Computed values

DD-r2SCAN run on m-hafnium oxide, carbon at an interstitial site, total magnetization (μB): 0 for q = 0, 1 for q = -1, metastable minimum for q = -1 (remark: one charge is never the lowest (negative U)) finished: ε(0/-1) − Ev = 4.79 eV, Ec − ε(0/-1) = 1.79 eV